Hf3ZrFe4 [P4/mmm], Os substituting for Fe (next to 4 Hf and 4 Zr), 1 in 16
functional: MACE-MPA-0 (machine-learned potential)
substitution energy: -0.80 eV

Pd₅Au₂Cu [#139], platinum replacing gold, with 25% platinum
functional: HSE
remark: doubtful: the k-mesh, or the interpolation on it, may be too coarse
density of states within about 0.4 eV of the Fermi level: 0.692 states/eV per atom

KLuO2 [P63/mmc], (11-20) surface, 6.7 Å film
functional: r2SCAN+D3(BJ)-ATM
ionization potential: 3.36 eV

ordered Sn₀.₅Ge₀.₅S₀.₅Te₀.₅ [#6], sheet, 1-layer
functional: SCAN+rVV10
calculated smallest direct gap: 0.922 eV

In₅AlAs₆ [#157], neutral indium vacancy (site 1 of 2), 36-atom cell, chemical potentials of the pure elements
functional: PET-OMat-S (machine-learned potential)
defect formation energy: 3.11 eV

YNi₄Ga₂Al [#166], (10-10) surface plane, slab thickness = 3.5 Å
functional: HSE
calculated band gap: 0.00 eV

CaY2O4 [Fd-3m]
functional: r²SCAN
shear modulus (Hill average): 49.20 GPa
Young's modulus (Hill average): 129.9 GPa
elastic constant C11: 166.6 GPa
elastic constant C12: 97.84 GPa
elastic constant C44: 62.58 GPa
Poisson's ratio (Hill average): 0.321

ZrOsAs [#189], (10-10) surface plane, slab thickness = 22.7 Å
functional: HSE
calculated band gap: 0.00 eV
experimental value: bulk ZrOsAs (C22 (Fe2P type), P-62m): band gap = 0 eV (a metal, no gap)